Simulation summary

| Crystal | Space group | Theory | Result |
|---|---|---|---|
| PtCoLiS4 | Imma | r²SCAN shifted to the HSE06 gap | refractive index at 589 nm (along a) 3.63; refractive index at 589 nm (along b) 3.65; refractive index at 589 nm (along c) 3.72 |
| Pr4O8PCl | Pmn2_1 | r²SCAN shifted to the HSE06 gap | refractive index at 589 nm (along a) 1.87; refractive index at 589 nm (along b) 1.93; refractive index at 589 nm (along c) 1.93 |
| In2TlBr3 | P2_1/m | r²SCAN+rVV10 shifted to the HSE06 gap | refractive index at 589 nm (at 17° from c) 2.73; refractive index at 589 nm (at 10° from a) 2.89; refractive index at 589 nm (along b) 3.04 |
| FrTaF6 | R-3 | r²SCAN shifted to the HSE06 gap | refractive index at 589 nm (across c) 1.51; refractive index at 589 nm (along c) 1.53 |
| Li4TiSnO6 | C2 | r²SCAN shifted to the HSE06 gap | refractive index at 589 nm (perpendicular to the ab plane) 1.92; refractive index at 589 nm (along b) 2.00; refractive index at 589 nm (along a) 2.01 |
| PaBaPO2 | P4mm | r²SCAN shifted to the HSE06 gap with spin–orbit coupling | refractive index at 589 nm (across c) 2.70; refractive index at 589 nm (along c) 3.49 |
| Ba4SiAs4 | P4_2/nmc | r²SCAN+rVV10 shifted to the HSE06 gap | refractive index at 589 nm (across c) 3.22; refractive index at 589 nm (along c) 3.56 |
| Nb3SeBr4Cl3 | P3m1 | r²SCAN+rVV10 shifted to the HSE06 gap | refractive index at 589 nm (across c) 2.39; refractive index at 589 nm (along c) 2.58 |
| Bi2CdCs4 | R-3m | r²SCAN shifted to the HSE06 gap with spin–orbit coupling | refractive index at 589 nm (across c) 2.71; refractive index at 589 nm (along c) 4.22 |
| PdCs3F6 | P4/mnc | r²SCAN shifted to the HSE06 gap | refractive index at 589 nm (across c) 1.60; refractive index at 589 nm (along c) 1.61 |
| LiSbAt4 | C2/m | r²SCAN+rVV10 shifted to the HSE06 gap | refractive index at 589 nm (nearly perpendicular to the bc plane) 3.58; refractive index at 589 nm (at 9° from c) 3.85; refractive index at 589 nm (along b) 4.26 |
| C16H13N3O4S2 | P-1 | r²SCAN+rVV10 shifted to the HSE06 gap | refractive index at 589 nm (at 55° from a) 1.68; refractive index at 589 nm (at 33° from b) 1.91; refractive index at 589 nm (at 11° from c) 2.03 |
| U3CeRb4Te8 | R-3m | r²SCAN+rVV10 shifted to the HSE06 gap | refractive index at 589 nm (across c) 2.25; refractive index at 589 nm (along c) 2.41 |
| AlSrH4I | C2/m | r²SCAN shifted to the HSE06 gap | refractive index at 589 nm (at 27° from a) 1.92; refractive index at 589 nm (along b) 1.94; refractive index at 589 nm (at 27° from c) 1.95 |
| ZnTl2K2F6 | C2/m | r²SCAN shifted to the HSE06 gap | refractive index at 589 nm (nearly perpendicular to the ab plane) 1.68; refractive index at 589 nm (along b) 1.68; refractive index at 589 nm (at 5° from a) 1.73 |
| UGaBr5 | C2/c | r²SCAN+U shifted to the HSE06 gap | refractive index at 589 nm (at 10° from c) 1.93; refractive index at 589 nm (along b) 2.04; refractive index at 589 nm (nearly perpendicular to the bc plane) 2.10 |
| Pb2BaF6 | C2/m | r²SCAN shifted to the HSE06 gap with spin–orbit coupling | refractive index at 589 nm (at 6° from c) 1.64; refractive index at 589 nm (along b) 1.66; refractive index at 589 nm (nearly perpendicular to the bc plane) 1.67 |
| α-HoSF | - | r²SCAN shifted to the HSE06 gap | refractive index at 589 nm (across c) 2.50; refractive index at 589 nm (along c) 2.25 |
| C18H26CuN4O8S2 | P-1 | r²SCAN+rVV10 shifted to the HSE06 gap | refractive index at 589 nm (at 16° from a) 1.59; refractive index at 589 nm (at 47° from c) 1.75; refractive index at 589 nm (at 36° from b) 1.89 |
| CuSrKBr4 | P2_1/m | r²SCAN+rVV10 shifted to the HSE06 gap | refractive index at 589 nm (along b) 1.82; refractive index at 589 nm (at 41° from c) 1.84; refractive index at 589 nm (at 23° from a) 1.86 |
| FeTlFr2O4 | I-4 | r²SCAN+U shifted to the HSE06 gap | refractive index at 589 nm (across c) 2.20; refractive index at 589 nm (along c) 2.13 |
| BiNdO4 | P2/c | r²SCAN shifted to the HSE06 gap | refractive index at 589 nm (along b) 2.40; refractive index at 589 nm (nearly perpendicular to the ab plane) 2.42; refractive index at 589 nm (at 5° from a) 2.45 |
| BiLa3O4Se3 | Amm2 | r²SCAN shifted to the HSE06 gap | refractive index at 589 nm (along a) 4.23; refractive index at 589 nm (along b) 2.58; refractive index at 589 nm (along c) 2.49 |
| KTlH2F4 | I422 | r²SCAN shifted to the HSE06 gap | refractive index at 589 nm (across c) 1.60; refractive index at 589 nm (along c) 1.59 |
| C5H6MnN2O6 | P2_1/c | r²SCAN+U+rVV10 shifted to the HSE06 gap | refractive index at 589 nm (at 14° from a) 1.53; refractive index at 589 nm (along b) 1.83; refractive index at 589 nm (at 16° from c) 1.85 |
| Cu2BiPrO2Se2 | P4mm | r²SCAN shifted to the HSE06 gap | refractive index at 589 nm (across c) 3.23; refractive index at 589 nm (along c) 3.33 |
| Na4Li5B3O9 | C2/c | r²SCAN shifted to the HSE06 gap | refractive index at 589 nm (at 33° from a) 1.55; refractive index at 589 nm (along b) 1.55; refractive index at 589 nm (at 16° from c) 1.57 |
| ZrFeCl6 | C2/c | r²SCAN+U+rVV10 shifted to the HSE06 gap | refractive index at 589 nm (at 13° from c) 1.96; refractive index at 589 nm (at 13° from a) 2.01; refractive index at 589 nm (along b) 2.02 |
| KLiPu2O4 | Cmcm | r²SCAN shifted to the HSE06 gap | refractive index at 589 nm (along a) 2.86; refractive index at 589 nm (along b) 2.25; refractive index at 589 nm (along c) 2.11 |
| IrZnSr2O6 | P-1 | r²SCAN shifted to the HSE06 gap | refractive index at 589 nm (at 14° from a) 2.95; refractive index at 589 nm (along b) 2.96; refractive index at 589 nm (at 35° from c) 3.18 |
| Fe5NiO8 | C2/m | r²SCAN+U shifted to the HSE06 gap | refractive index at 589 nm (at 19° from a) 2.29; refractive index at 589 nm (at 54° from c) 2.53; refractive index at 589 nm (along b) 2.54 |
| NpBe2RbCl8 | R-3 | r²SCAN+rVV10 shifted to the HSE06 gap | refractive index at 589 nm (across c) 1.72; refractive index at 589 nm (along c) 1.75 |